GGA-PBEsol run on La4N2O, (11-20) film, about 9 Å thick (on the ordered crystal's own axes), with Gd for the outermost La finished: average distance from each atom to its closest neighbor = 2.326 Å, thickness excluding van der Waals radii = 7.261 Å, nearest-neighbor distance between a substituted site and the rest of the film = 2.171 Å
LDA run on RuNi3GeSi3 in R3 finished: calculated electronic band gap = 0.00 eV